First-principles data

At the r2SCAN meta-GGA level, an O atom (bonded to 1 In, 1 Ga and 1 Zn; 3.21 Å from the defect) at an O vacancy holding two H (charge +2; as one H on metal and a hydroxyl; the missing O was bonded to 2 In and 2 Ga; nearest metals Ga at 1.7 Å, In at 2.3 Å, In at 2.4 Å, Ga at 2.6 Å and In at 3.5 Å) in non-crystalline In–Ga–Zn oxide with [In]:[Ga]:[Zn] = 3:2:1 (remark: not checked against measurements; a learned potential made the glass; without the cell's charged background, about 0.2 eV higher per unit of positive charge; with the core hole its sign may differ) shows an initial-state oxygen 1s core-electron binding energy minus its mean value in the film without defects of 0.01 eV and a defect-induced initial-state shift in the O 1s binding energy of the same atom of 0.21 eV. At the r2SCAN meta-GGA level, an O atom (bonded to 3 Ga; 3.43 Å from the defect) at an O vacancy (charge +2; the missing O was bonded to 3 Ga; nearest metals Ga at 1.8 Å, Ga at 2.0 Å, Ga at 2.4 Å, Ga at 3.2 Å and Ga at 3.2 Å) in Ga-Zn-O in the amorphous phase (Ga:Zn at. ratio 5:1) (remark: not checked against measurements; a learned potential made the glass; without the cell's charged background, about 0.2 eV higher per unit of positive charge; with the core hole its sign may differ) shows an initial-state oxygen 1s core-electron binding energy minus its mean value in the film without defects of -0.37 eV and a defect-induced initial-state shift in the O 1s binding energy of the same atom of -0.35 eV.